Computed values

Compound & Symmetry & Case & Theory & Remark & Result \\
\hline
F-43m InP host with silicon incorporated at 3.12% of the phosphorus lattice positions (6.1×10²⁰ cm⁻³) & - & periodic doping, neutral charge state, lattice vectors held at pristine r2SCAN+rVV10 values, SOC off & LAK on r²SCAN geometries & not checked against measurements & Fermi level position below the VBM in a rigid-band model of the undoped host with the same number of holes 0.166 eV; N(E$_{F}$) of the undoped host with rigid bands at the same hole concentration 5.7e+21 per eV per cm³ \\
diamond cubic Si & Fd-3m & interstitial Cl, charge +1, no free-carrier scattering, 1e20 defects/cm³ & HSE06 (partly with r²SCAN force constants) + T-matrix and Boltzmann transport & the same calculation in r2SCAN missed its lab check on dopants that give free carriers; from a small supercell, whose images affect the defect strongly; rough, as an atom is too loosely held to be harmonic & mean phonon scattering rate at 1 THz due solely to defect-induced IFC changes 0.012 ns⁻¹; mean phonon scattering rate at 1.5 THz due solely to defect-induced IFC changes 0.074 ns⁻¹; mean phonon scattering rate at 2 THz due solely to defect-induced IFC changes 0.48 ns⁻¹; mean phonon scattering rate at 3 THz due solely to defect-induced IFC changes 80 ns⁻¹; mean phonon scattering rate at 4 THz due solely to defect-induced IFC changes 80 ns⁻¹; mean phonon scattering rate at 6 THz due solely to defect-induced IFC changes 61 ns⁻¹ \\
monolayer WSe$_{2}$ capped with one layer of H-MoSTe (inner S, central Mo, outer Te) in the AbA CbC arrangement & - & sites labeled bottom to top, uppercase for anions and lowercase for cations, strained to the same lattice parameter & RPA@PBEsol on r²SCAN+rVV10 geometries & not checked against measurements; sensitive to the layer spacing, which this method didn't relax & stacking energy relative to AbA BaB 10.74 meV per unit cell \\
amorphous indium gallium oxide (In:Ga = 1:5 in atomic ratio) with interstitial hydrogen & - & -1 charge state, Ga–OH–In hydroxyl, d(Ga–O) = 1.93 Å, d(In–O) = 2.16 Å, d(H···O) = 1.74 Å to the next O & DFT-r2SCAN & a learned potential made the glass; this method's wavenumbers just missed their lab check & harmonic ν(O-H) 3413 1/cm; O–H distance 0.979 Å; net charge on H by Bader partitioning 0.62 e \\
the gas-phase reaction Ti(OH)(OMe)3 → Ti(OMe)3 + OH & - & - & PBE0-D3(BJ) & not checked against measurements & BDE_298 424.8 kJ mol⁻¹; entropy change of the reaction at 298 K and 1 bar 175 J/(mol K) \\
the Σ3 (441)/(225)[1-10] asymmetric tilt grain boundary in bcc Ta & - & - & DFT-r2SCAN & not checked against measurements; a lower structure may exist; may depend on the cell's size & work of separation per unit area 4.57 J m⁻² \\
fluorine-terminated m-HfO$_{2}$(-111) with a F surface density of 18.3 nm⁻² & - & reaction Hf(CH3COO)3* + F* → Hf vacancy + HfF(CH3COO)3(g) at a top Hf atom (originally bonded to already come out onto the surface, 6.3 Å from its site, and has 6 F), rebuilt surface, 1.31 nm² simulation cell & RPBE//r²SCAN+rVV10 & not checked against measurements; includes a rearrangement of the surface; the surface has many rebuilt forms, and lower ones may exist; the surface is metastable, as it has a lower form & E$_{des}$(etch product) 0.04 eV \\
amorphous InGaZnO4 of low density (4.75 g/cm³) & - & In atom (bonded to 6 O; 2.03 Å from the defect) at an O vacancy (charge +2; the missing O was bonded to 3 In and 1 Ga; nearest metals In at 2.0 Å, Ga at 2.2 Å, In at 2.4 Å, In at 2.8 Å and Zn at 3.5 Å) & DFT-r2SCAN & not checked against measurements; a learned potential made the glass; without the cell's charged background, about 0.2 eV higher per unit of positive charge; with the core hole its sign may differ & initial-state In 1s core-level shift (CLS) from the mean In binding energy in the defect-free film -0.20 eV; initial-state In 1s core-level binding energy shift relative to the same atom in the defect-free structure 0.05 eV \\
[1-100] symmetric tilt grain boundary with boundary plane (11-26) in hcp Ti & - & - & r²SCAN + Landauer transport & this method missed its lab check; a lower structure may exist & area-normalized resistance 1.54 fΩ m²; mean electron reflectance 50.8 %; G/A (Landauer) 0.3310 ×10¹⁵ S/m² \\
Hf(CH3)2 adsorbed on Si-terminated HfSi(210) (axes b < c < a) & - & - & rev-vdW-DF2 & - & d$_{min}$(Hf–Si), adsorbate Hf to surface Si 2.50 Å; shortest bond from adsorbate Hf to surface Hf 3.00 Å; d$_{min}$(C–Hf), adsorbate C to surface Hf 2.54 Å; intramolecular Hf–C bond length of the adsorbed species 2.29 Å; maximum C–H bond distance in the adsorbate 1.12 Å \\
non-crystalline In-Zn oxide of metal composition In:Zn = 1:1 & - & O atom (bonded to 3 In and 1 Zn; 3.31 Å from the defect) at an O vacancy holding one H (charge +1; as H on metal; the missing O was bonded to 4 In; nearest metals In at 2.1 Å, In at 2.2 Å, In at 2.8 Å, Zn at 3.2 Å and In at 3.2 Å) & DFT-r2SCAN & such values missed their lab check; a learned potential made the glass; includes a lasting rearrangement of the glass & nuclear quadrupole coupling constant C_Q of ¹⁷O 2.42 MHz; η$_{Q}$ 0.61 \\
an isolated pair of neutral Os and Au atoms & - & lowest electronic state found, relative to the separate atoms & scalar-relativistic MP2 & not checked against measurements & V(r = 0.45 Å) 7873.0 eV; V(r = 0.5 Å) 5484.4 eV; V(r = 1 Å) 325.2 eV; V(r = 1.1 Å) 201.4 eV \\
amorphous SiO$_{2}$ with 4.1 OH/nm² & - & reaction [C4H10O3P]* + Ru(dmbd)(CO)3 → [C4H10O3P]Ru(dmbd)(CO)2* + CO (Ru(dmbd)(CO)3 = tricarbonyl(2,3-dimethylbutadiene)ruthenium) at a full inhibitor layer of butylphosphonic acid (bound by BuPO3H2 + OH* → PC4H10O3* + H2O; 3.4 per nm²), 1.45 nm² supercell & r²SCAN+rVV10 & not checked against measurements; an unconfirmed saddle; one patch of a glass that a learned potential made; the slab has a lower form & E$_{TS}$ relative to the separated reactants 0.82 eV; ΔE‡ (from the adsorbed state) 1.56 eV \\
Al-Zr compound Al$_{3}$Zr & I4/mmm, No. 139 & random substitution of zirconium by aluminum, tetragonal D0_23, overall defect site fraction 5.8/100, or 23% on the zirconium sublattice & DFT-PBEsol & - & RMS atomic displacement from lattice sites 0.07 Å; largest principal strain against the perfect crystal at equal volume (in any cell, uncertain by up to 2 points) 1.5 % \\
bare Ru(0001) & - & reaction SiH2(NEt2)2 → SiH(NEt2)2* + H* (SiH2(NEt2)2 = bis(diethylamino)silane) at a full inhibitor layer of aniline (bound by aniline → C6H6N* + ½ H2; 1.9 per nm²), less one molecule per cell,, 1.57 nm² cell & r²SCAN+rVV10 & not checked against measurements & energy of the adsorbed products relative to the separated reactants -4.04 eV \\
Al8Mo3 & C2/m & 0.2 at.% excess Mo, cell with β = 101° & r²SCAN + transition-state theory with r²SCAN vibrations & this method missed its lab check on diffusion in compounds; a lower path may exist & E$_{a}$ of Mo net-transport diffusivity (not tracer) at 300 °C, ∥ c 2.88 eV; log₁₀(D$_{c}$ / cm² s⁻¹) for net Mo transport at 100 °C (non-tracer) -43.6; log₁₀(D$_{c}$ / cm² s⁻¹) for net Mo transport at 300 °C (non-tracer) -30.0; log₁₀(D$_{c}$ / cm² s⁻¹) for net Mo transport at 400 °C (non-tracer) -26.2; D$_{0}$,c(Mo), net-transport diffusivity, not tracer 2e-05 cm²/s; V$_{a}$ of D_Mo parallel to the c-axis (net-transport diffusivity, not tracer) 0.80 atomic volumes \\
amorphous Ga-Zn oxide (Ga:Zn = 1:1) & - & Zn atom (bonded to 4 O at 1.92 to 2.05 Å) (the lower in coupling of 2 such), defect-free, quenched sample 1 & HSE06 on r²SCAN geometries & such values missed their lab check; a learned potential made the glass & nuclear quadrupole coupling constant C_Q of ⁶⁷Zn -20.4 MHz \\
[Ti(OH)$_{4}$(H$_{2}$O)$_{2}$]- (solvent: water) & - & doublet state, octahedral geometry & B3LYP-D4/C-PCM with 12 explicit outer waters & - & average titanium–hydroxide bond distance 1.994 Å; average Ti–O$_{w}$ bond distance 2.385 Å; average number of H-bonds donated to outer-shell waters 5.5; average number of solute–outer water hydrogen bonds with the solute as acceptor 8 \\
Cu & Fm-3m, No. 225 & Ru_Cu-H_i pair, 108-site cell, d$_{pair}$ = 3.20 Å, 3 host neighbors in common, CN(H–Cu) = 6 & DFT-r2SCAN & - & nearest H–Cu separation 1.80 Å \\
bcc Mo Σ33 (33.6°) asymmetric grain boundary (-2 -13 5)/(-3 -3 2) with an C interstitial & - & site ranked 16 of 76 by stability with a machine-learned interatomic potential (1 = most stable), 0.72 solute atoms/nm² & DFT-r2SCAN & - & nearest-neighbour C–Mo spacing (minimum) 2.10 Å; carbon solute charge by Bader partitioning -1.51 e; atomic volume of the C solute (Voronoi) 10.2 Å³ \\
CH$_{3}$C(CH$_{2}$)CCH adsorbed at the Ru/Si-terminated (110) face of CsCl-type RuSi & - & - & RPBE//rev-vdW-DF2 & the same calculation in rev-vdW-DF2 missed its lab check & adsorbate binding energy (negative = attractive) -0.98 eV; formation energy w.r.t. CH$_{4}$(g) + H$_{2}$(g) 6.79 eV \\
antipolar orthorhombic (Pbca) Hf0.5Zr0.5O2 with Sc on 6.25% of the cation sites and compensating vacancies on 1.56% of the O sites & - & clamped to the polar phase's (111) plane at +2% biaxial strain, in its own lowest orientation, one quasi-random Hf15Zr15Sc2O63 cell & r²SCAN+rVV10 & - & effective coordination number of scandium 6.3; mean bond length around Sc 2.158 Å; effective coordination number of hafnium 6.7; mean bond length around Hf 2.144 Å; effective coordination number of zirconium 6.7; mean bond length around Zr 2.158 Å \\
zinc-blende-type GaN alloyed with Yb at a cation fraction of 33.3% & - & no applied stress, one SQS realization with cell contents Ga$_{32}$Yb$_{16}$N$_{48}$ & DFT-PBEsol & not checked against measurements & energy referenced to the wurtzite polymorph 62.1 meV per formula unit \\
GaSb & F-43m & Ca on Ga's site at the coherent twin boundary on (111), a rotation twin, charge -1 & PBEsol on r²SCAN geometries & not checked against measurements & dopant segregation energy at the site closest to the fault plane, taken from the side of the polar fault with the lower dopant energy, negative values meaning segregation is favored -0.065 eV; dopant segregation energy at the most favorable site near the fault, taken from the side of the polar fault with the lower dopant energy, negative values meaning segregation is favored -0.077 eV \\
gas-phase dissociative ionization e⁻ + CuCp2 → CuCp + Cp⁺ + 2 e⁻ & - & - & r²SCAN-D4//ωB97X-D3(BJ) & not checked against measurements & 0 K thermochemical threshold energy 10.65 eV \\
gaseous PMe(OtBu) & - & name: (tert-butoxo)(methyl)phosphorus & ωB97M-V//ωB97X-D3(BJ) & not checked against measurements & EA_adiab 0.52 eV \\
CHCHCCHCH(a) → CHCHC(a) + C$_{2}$H$_{2}$(a), θ-CuAl$_{2}$(001), Al termination & - & - & harmonic transition-state theory on RPBE//rev-vdW-DF2 & a much lower path may exist & log10(k$_{1}$/s⁻¹), forward step, T = 200 °C -3.6; log10(k$_{1}$/s⁻¹), forward step, T = 300 °C -0.7; log10(k$_{1}$/s⁻¹), forward step, T = 400 °C 1.3; log10 k$_{b}$ (s⁻¹ per site, unit coverages) at 300 °C 3.1 \\
3C-SiC & F-43m, No. 216 & substitutional bromine impurity at the carbon site, N$_{defect}$ = 1e20 cm^-3, charge state +3, free-carrier scattering omitted & HSE06 (partly with r²SCAN force constants) + T-matrix and Boltzmann transport & the same calculation in r2SCAN missed its lab check on dopants that give free carriers; may not be converged in the phonon mesh; from a small supercell, whose images affect the defect strongly & κ$_{lat}$ at 300 K with the defects modeled as pure mass disorder 235 W m-1 K-1 \\
the gas-phase reaction HfCpCl3 + Si(OH)(CH3)(OSiH3)2 → Hf(OSi(CH3)(OSiH3)2)CpCl2 + HCl & - & second reactant: a molecular model of a silanol beside a methyl; surface modeled: a low-k organosilicate & ωB97M-V//ωB97X-D3(BJ) & not checked against measurements & 298 K activation enthalpy for the singlet channel measured from the separated-reactant asymptote -13.3 kJ mol⁻¹ \\
amorphous silicon oxycarbide with 9% C and no H (modelled as Si42C10O64) & - & reaction Si-O + H2O → Si-OH + H-O of one molecule with one Si-O bond, at one 1.63 Å bond picked as typical, with the attacked Si bonded to 3 O and 1 C, and the leaving O to 2 Si at an angle of 139° to the bond & r²SCAN+rVV10 & not checked against measurements; the glass is a bond-switching model; other bonds change too & pre-reaction complex (PRC) formation energy from the free gas molecule and the empty glass host 0.43 eV \\
shorted ferroelectric capacitor with P4mm PbTiO$_{3}$(001) meeting the terminal Ni plane of NiAl(001) at both interfaces & - & 17-cation-layer film, TiO$_{2}$ termination, CsCl-structured NiAl strained to the film lattice, abrupt monodomain model & spin-polarized r²SCAN+rVV10 on geometries relaxed without spin & the same calculation in HSE06 missed its lab check; carriers spilled into the film in r2SCAN+rVV10, so barriers and fields reflect a pinned band edge, not the interface & electron SBH at the interface on the tail side of the polarization vector 0.69 eV; electron barrier height for polarization directed toward the interface -0.44 eV; hole Schottky barrier height with polarization pointing away from the interface 1.29 eV; Φ$_{p}$ (P pointing toward the interface) 2.42 eV \\
gas-phase dissociation Mg(NH2)(OtBu)⁻ → Mg(OtBu)⁻ + NH2 & - & - & ωB97M-V//ωB97X-D3(BJ) & not checked against measurements & fragmentation energy at 0 K 2.49 eV \\